When a N atom occupying a S lattice site (N(S)) (site 2 of 3) in Pb2Cd6S3Se5 [Cm] (site fraction 1/6) is calculated with DFT-PBEsol, the calculated E_LUMO − E_HOMO is 0.000 eV.

We ran DFT-r2SCAN on an As atom occupying a Si lattice site (As(Si)) in ZnSiO3 [Ibam] (site fraction 1/8) and found that its net μ_spin per cell is 1 μ_B and its largest on-site spin moment is 0.208 μ_B.

We ran GAM on the (11-20) surface of RbCaCO3F [P-6m2] (7.7 Å film) and found that its valence band maximum below the vacuum level is 5.33 eV.

When the Cu-Al compound Cu5Al4 [I4/mmm] is calculated with DFT-r2SCAN, the unit cell dimension a is 7.873 angstrom and the lattice constant c is 3.735 angstrom.

We ran BEEF-vdW on a neutral Al antisite on the Ga site (Al(Ga)) (next to 3 N and 1 P) in Ga3AlNP3 [P3m1] (supercell size: 32 atoms, reference: pure elements) (remark: doubtful: it includes the strain energy of another functional's geometry) and found that its formation enthalpy is -1.12 eV.

When a neutral missing Zn atom (v(Zn)) in lanthanum zinc silicide LaZnSi [I-4m2] (supercell size: 30 atoms, reference: pure elements) is calculated with SOGGA (remark: doubtful: it includes the strain energy of another functional's geometry), the formation enthalpy is 1.61 eV.

When Ge substituting for Ga (8-fold site) in La2Pt4PdGa3 [C222] (1 in 9) is calculated with DFT-r2SCAN (remark: doubtful: the cells may differ in a second way, such as a distortion that only some of them made, so their differences needn't come from the stated change), the average DOS within approximately ±0.4 eV of the Fermi level is 0.433 states/eV per atom.

When a neutral native N interstitial (N(i)) in Zr8C3N4 [C2/m] (supercell of 30 atoms) is calculated with DFT-r2SCAN, the largest host-atom relaxation distance is 0.082 angstrom.

When Sn2Pt2S5Se3 [P3m1] is calculated with HSE06+D3, the calculated largest gap near E_F is 0.971 eV and the calculated E_LUMO − E_HOMO is 0.971 eV.

We ran rev-vdW-DF2 on an ultrathin sheet of ordered InTe0.5Se0.5 [P-3m1] (layer count 1) and found that its ΔE_f is -0.32 eV atom⁻¹.

When the (11-20) surface of barium platinum aluminum phosphide Ba2Pt6AlP [R-3m] (thickness t = 13.1 Å) is calculated with WC (remark: doubtful: it includes the strain energy of another functional's geometry), the surface energy σ is 1.24 J m-2.

We ran HSE06+D3 on an ultrathin sheet of BaSbSe2F [P2_1/c] (layer count 1) and found that its calculated band gap is 2.21 eV.

When the V-Fe-Pt-Pd compound VFePtPd [I-4m2] is calculated with SevenNet-l3i5 (machine-learned potential), the lowest optical phonon frequency at Γ (imaginary shown as negative) is -102.8 cm⁻¹.

We ran DFT-HSE06 on the (010) surface of potassium silver gold sulfide K2AgAuS2 [C2/m] (thickness t = 6.3 Å) and found that its E_vac − E_CBM is 2.29 eV.

We ran DFT-r2SCAN on the Mn-Fe-Pt-Ni compound MnFe2PtNi12 [I4/mmm] and found that its average DOS within approximately ±0.4 eV of the Fermi level is 0.723 states/eV per atom, its degree of spin polarisation around E_F is -57.91 % and its largest on-site spin moment is 3.782 μ_B.

We ran DFT-HSE06 on the (10-10) surface of Hf-Zr compound Hf2Zr7 [P-62m] (thickness t = 7.5 Å) and found that its average DOS within approximately ±0.2 eV of the Fermi level is 1.240 states/eV per atom.